## YPd8In2 in C2/m, No. 12
r2SCAN meta-GGA results
Y 4d contribution to N(E_F) in states per eV per Y atom: 0.45
Pd 4d contribution to N(E_F) in states per eV per Pd atom: 0.27
In 5s contribution to N(E_F) in states per eV per In atom: 0.11
In 5p contribution to N(E_F) in states per eV per In atom: 0.41

## Sc2Bi in I4/mmm, No. 139
r2SCAN meta-GGA results
Sc 3d contribution to N(E_F) in states per eV per Sc atom: 0.94
Bi 6s contribution to N(E_F) in states per eV per Bi atom: 0.003
Bi 6p contribution to N(E_F) in states per eV per Bi atom: 0.061

## PtAgZn2 in Fm-3m, No. 225
r2SCAN meta-GGA results
Pt 5d contribution to N(E_F) in states per eV per Pt atom: 0.23
Ag 4d contribution to N(E_F) in states per eV per Ag atom: 0.046
Zn 3d contribution to N(E_F) in states per eV per Zn atom: 0.007

## CeMg in P4/mmm, No. 123
r2SCAN meta-GGA results
Ce 5d contribution to N(E_F) in states per eV per Ce atom: 1.00
Ce 4f contribution to N(E_F) in states per eV per Ce atom: 0.72

## Tl3CdNp2O9 in P-3m1, No. 164
r2SCAN+U results
Tl 6s contribution to N(E_F) in states per eV per Tl atom: 0.51
Tl 6p contribution to N(E_F) in states per eV per Tl atom: 0.027
Cd 4d contribution to N(E_F) in states per eV per Cd atom: 0.026
Np 6d contribution to N(E_F) in states per eV per Np atom: 0.019
Np 5f contribution to N(E_F) in states per eV per Np atom: 0.12
O 2p contribution to N(E_F) in states per eV per O atom: 0.35

## BaSi2 in P6/mmm, No. 191
r2SCAN meta-GGA results
Ba 5d contribution to N(E_F) in states per eV per Ba atom: 0.53
Si 3p contribution to N(E_F) in states per eV per Si atom: 0.37

## Sc4SnN2S in P-6m2
r2SCAN meta-GGA results
Sc 3d contribution to N(E_F) in states per eV per Sc atom: 0.59
Sn 5s contribution to N(E_F) in states per eV per Sn atom: 0.015
Sn 5p contribution to N(E_F) in states per eV per Sn atom: 0.13
N 2p contribution to N(E_F) in states per eV per N atom: 0.028
S 3p contribution to N(E_F) in states per eV per S atom: 0.038

## BaLa2In3 in P4/mmm, No. 123
r2SCAN meta-GGA results
Ba 5d contribution to N(E_F) in states per eV per Ba atom: 0.71
La 5d contribution to N(E_F) in states per eV per La atom: 0.95
La 4f contribution to N(E_F) in states per eV per La atom: 0.072
In 5s contribution to N(E_F) in states per eV per In atom: 0.045
In 5p contribution to N(E_F) in states per eV per In atom: 0.37